Simulation summary

r2SCAN predicts that an O atom (bonded to 2 In and 2 Ga; 2.56 Å from the defect) at an O vacancy (charge +2; the missing O was bonded to 1 In, 2 Ga and 1 Zn; nearest metals Ga at 2.2 Å, Ga at 2.2 Å, In at 2.3 Å, Zn at 2.7 Å and In at 3.3 Å) in amorphous InGaZnO4 (remark: not checked against measurements; a learned potential made the glass; without the cell's charged background, about 0.2 eV higher per unit of positive charge; with the core hole its sign may differ) has an O 1s binding energy shift in the initial-state approximation, relative to the O mean in the pristine film of 0.29 eV and an initial-state O 1s core-level binding energy shift relative to the same atom in the defect-free structure of 0.10 eV.